{"compound": "HfGe2SiO8", "space_group": "C2", "method": "PBEsol", "calculated minimum direct energy gap [eV]": 4.333}